CuK₂NbSe₄ (Fddd), hole-type charge carriers by HSE06+SOC -> S at carrier concentration 1e+18 cm⁻³ and T = 300 K 636 uV/K, S at carrier concentration 1e+19 cm⁻³ and T = 300 K 437 uV/K, S at carrier concentration 1e+20 cm⁻³ and T = 300 K 242 uV/K, S at carrier concentration 1e+21 cm⁻³ and T = 300 K 86 uV/K
Ba₅Mo₂O₁₀ (Cc) by r²SCAN+U (remark: without LO-TO splitting) -> top zone-centre optical mode 776 cm^-1
MnGa2O4 (Fd-3m), at 300 K by r²SCAN+U -> 50% thermal conductivity accumulation frequency 61 cm^-1, 90% thermal conductivity accumulation frequency 189 cm^-1
RbC2O2 (C2/m) by r²SCAN -> band center of the strongest IR absorption 1516 cm^-1, intensity of the strongest IR band 1427 km/mol, ΣI_IR 3123 km/mol, highest polar longitudinal optical phonon frequency 1624 cm^-1
cubic perovskite RbHgF3 (Pm-3m) by r²SCAN+SOC (remark: The undoped crystal's own electrons and holes change the coefficient by 10 μV/K or more up to 10¹⁸ per cm³ at 900 K, and the second set's often at heavier doping and lower temperature too. Those values hang on the gap, and on giving electrons and holes the same relaxation time. r2SCAN usually makes a gap too narrow. HSE06 gives these bands a gap of 2.21 eV) -> S (undoped, 600 K) -287 uV/K, S (undoped, 900 K) -181 uV/K
CaZnOS (calcium zinc oxysulfide) (P6₃mc) by r²SCAN -> Kurtz–Perry effective second-harmonic generation coefficient dKP 2.61 pm/V, max. d_SHG (all polarizations parallel) 5.15 pm/V, Miller coefficient 0.064 pm/V
Hg₂Mg (I4/mmm) by r²SCAN -> √⟨u²⟩ per Cartesian component for Mg at 298 K 0.174 angstrom, √⟨u²⟩ per Cartesian component for Hg at 298 K 0.159 angstrom
B₂BaO₇Sb₂ (R32), electrons in the conduction band by HSE06+SOC -> S at carrier concentration 1e+18 cm⁻³ and T = 900 K -684 uV/K, S at carrier concentration 1e+19 cm⁻³ and T = 900 K -486 uV/K, S at carrier concentration 1e+20 cm⁻³ and T = 900 K -288 uV/K, S at carrier concentration 1e+21 cm⁻³ and T = 900 K -100 uV/K
MgO₄Te (Cmmm), evaluated at temperature T = 300 K by r²SCAN -> lattice thermal conductivity along the a axis 30 W m⁻¹ K⁻¹, lattice contribution to the b-axis thermal conductivity 11 W m⁻¹ K⁻¹, phonon thermal conductivity parallel to c 50 W m⁻¹ K⁻¹
Sr4Al6O12Se (I-43m), electrons by r²SCAN+SOC -> S at carrier concentration 1e+18 cm⁻³ and T = 600 K -470 uV/K, S at carrier concentration 1e+19 cm⁻³ and T = 600 K -276 uV/K, S at carrier concentration 1e+20 cm⁻³ and T = 600 K -108 uV/K
LaP5 (P21/m) by r²SCAN -> energy above the convex hull 0.0 meV atom⁻¹, cohesive energy per atom 4.17 eV per atom, ρ_calc 3.71 g/cm^3
BaAuSeF (Cmme), holes by r²SCAN+SOC -> S at carrier concentration 1e+18 cm⁻³ and T = 300 K 468 uV/K, S at carrier concentration 1e+19 cm⁻³ and T = 300 K 271 uV/K, S at carrier concentration 1e+20 cm⁻³ and T = 300 K 85 uV/K, S at carrier concentration 1e+21 cm⁻³ and T = 300 K 43 uV/K